Calculated properties

formula	case	theory	remark	result
the reaction HCl* → Cl* + H* on Ir(111) precovered with 5.8 O per nm²	1.03 nm² cell	optB88-vdW//rev-vdW-DF2	the same calculation in rev-vdW-DF2 missed its lab check on clean surfaces' barriers	reverse Ea relative to isolated adsorbed products 0.88 eV; ΔΔE_TS (covered − clean, each vs. gas phase) -0.05 eV
reaction HCl* → Cl* + H* on Al/Ni-terminated NiAl(110) precovered with 8.5 O per nm²	supercell area of 0.94 nm²	rev-vdW-DF2	this method missed its lab check on clean surfaces' barriers; the surface itself rearranges; the layer rearranges into a higher form than its reference, and a lower one may exist; the barrier may be too high, as the path starts above the reactants' lowest state	reverse Ea relative to isolated adsorbed products 1.19 eV
the reaction Ru(PF3)* → Ru* + PF3* on Ru(0001) precovered with 5.9 P per nm²	1.02 nm² cell	rev-vdW-DF2	this method missed its lab check on clean surfaces' barriers; the surface itself rearranges; an adsorbed state may be short-lived; the barrier may be too low, as DFT didn't follow the whole path	reverse Ea relative to isolated adsorbed products 1.20 eV
reaction Si2H6* → SiH3SiH2* + H* on Si-terminated CoSi2(111) precovered with 6.3 CH2CHCH2 per nm²	supercell area of 1.12 nm²	r2SCAN+rVV10//rev-vdW-DF2	the same calculation in rev-vdW-DF2 missed its lab check on clean surfaces' barriers; the surface itself rearranges; the layer rearranges into a higher form than its reference, and a lower one may exist; the search may have missed a lower arrangement of the layer; the barrier may be too low, as DFT didn't follow the whole path; a lower path may have been missed	reverse Ea relative to isolated adsorbed products 1.58 eV
SiCl₄* → SiCl₃* + Cl* on O-precovered, Si-terminated tetragonal MoSi₂(112) (12.1 O/nm²)	supercell area of 1.24 nm²	RPBE//rev-vdW-DF2	the surface itself rearranges; the layer rearranges into a lower form than its reference; the layer has a lower arrangement that the search missed; may include a further rebuilding of the surface	reverse Ea relative to isolated adsorbed products 1.41 eV
the reaction H2* → 2 H* on Mo(110) precovered with 10.7 O per nm²	1.12 nm² cell	optB88-vdW//rev-vdW-DF2	the same calculation in rev-vdW-DF2 missed its lab check on clean surfaces' barriers; the layer rearranges into a lower form than its reference; the layer has a lower arrangement that the search missed	reverse Ea relative to isolated adsorbed products 0.86 eV
the reaction RuO4* → RuO3* + O* on Al-terminated RuAl(100) precovered with 16.7 O per nm²	1.07 nm² cell	rev-vdW-DF2	this method missed its lab check on clean surfaces' barriers; the surface itself rearranges; the layer rearranges into a lower form than its reference; an adsorbed state may be short-lived; the layer has a lower arrangement that the search missed; a reactant or product has no intact minimum	reverse Ea relative to isolated adsorbed products 2.52 eV
the reaction H2* → 2 H* on Al-terminated θ-CuAl2(001) precovered with 15.7 Al per nm²	1.46 nm² cell	r2SCAN+rVV10//rev-vdW-DF2	the same calculation in rev-vdW-DF2 missed its lab check on clean surfaces' barriers; the surface itself rearranges	reverse Ea relative to isolated adsorbed products 0.83 eV; transition-state energy relative to the gas-phase reactant 0.58 eV; ΔΔE_TS (covered − clean, each vs. gas phase) 0.07 eV
the reaction Rh(acac)3* → Rh(CH3C(O)CHC(CH2)O)(acac)2* + H* on Rh(111) precovered with 23.5 B per nm²	1.57 nm² cell, acac: acetylacetonate	rev-vdW-DF2	this method missed its lab check on clean surfaces' barriers; the surface itself rearranges; the layer rearranges into a higher form than its reference, and a lower one may exist; the layer has a lower arrangement that the search missed; the search may have missed a lower arrangement of the layer	reverse Ea relative to isolated adsorbed products 3.95 eV
the reaction HCl* + O* → OH* + Cl* on Ni/Si-terminated NiSi(111) precovered with 10.4 O per nm²	1.16 nm² cell	rev-vdW-DF2	this method missed its lab check on clean surfaces' barriers; the surface itself rearranges; the layer rearranges into a lower form than its reference; an adsorbed state may be short-lived; the layer has a lower arrangement that the search missed; the layer rearranges into a higher form than its reference, and a lower one may exist; the search may have missed a lower arrangement of the layer; may include a further rebuilding of the surface; the top lies below the separated reactants or products	reverse Ea relative to isolated adsorbed products 0.56 eV
reaction Co(CH2CHCH2)(CO)3* → Co(CH2CHCH2)(CO)2* + CO* on Co/Si-terminated CoSi(100) precovered with 3.8 CO per nm²	supercell area of 1.56 nm²	RPBE//rev-vdW-DF2	an adsorbed state may be short-lived; the barrier may be too high, as the path starts above the reactants' lowest state; an earlier saddle may be higher	reverse Ea relative to isolated adsorbed products 2.33 eV
fragmentation of adsorbed SiH₄ into adsorbed SiH₃ and one hydrogen adatom on the Si-terminated (111) face of C54 TiSi₂ precovered with chlorine at an areal density of 7.3 atoms/nm²	supercell area of 1.36 nm²	r2SCAN+rVV10//rev-vdW-DF2	the same calculation in rev-vdW-DF2 missed its lab check on clean surfaces' barriers; the surface itself rearranges; the layer rearranges into a lower form than its reference; an adsorbed state may be short-lived; the layer has a lower arrangement that the search missed; counts from the reactant's rearranged layer; the top may be too high, as its layer is in a higher form than the reactant's; may include a further rebuilding of the surface	reverse Ea relative to isolated adsorbed products 1.23 eV